We ran GGA-PBE on tetragonal Ti-Ta-Al compound Ti3Ta2Al15 in I4/mmm and found that its D_calc is 4.74 g cm⁻³, its decomposition energy (negative if stable) is 0 meV per atom, its cohesive energy of the solid is 4.55 eV/atom and its total DOS at the Fermi energy is 0.30 per eV per atom.
When cubic Cu-Ti-Ga compound Cu2TiGa in Fm-3m is calculated with PBEsol, Reuss's bound at 300 K, the Reuss-averaged bulk modulus at 300 K (PBEsol) is 144 GPa.
When monoclinic Ag9Ge2O8I in C2/m is calculated with r²SCAN, the average volume per atom is 16.6 Å^3/atom.
We ran HSE06+D3 on tetragonal ordered Hg0.5Cd0.5Se in P-4m2 and found that its theoretical electronic band gap is 0.69 eV.
We ran r²SCAN on CdZnSe2 in P-4m2 and found that its formation energy from the elements is -0.79 eV/atom.
When tetragonal lanthanum nickel silicide (LaNi9Si2) in I41/amd is calculated with r²SCAN, the D_calc is 8.14 g cm⁻³, the decomposition energy (negative if stable) is -30 meV per atom, the cohesive energy of the solid is 5.03 eV/atom and the total DOS at the Fermi energy is 0.54 per eV per atom.
When rhombohedral InPa(BO3)2 in R-3 is calculated with HSE, the theoretical minimum direct band gap is 3.76 eV.
When orthorhombic cesium chromium chloride (Cs2CrCl4) in Cmce is calculated with r2SCAN+rVV10, the D_calc is 3.53 g cm⁻³, the decomposition energy (negative if stable) is -14 meV per atom and the cohesive energy of the solid is 3.54 eV/atom.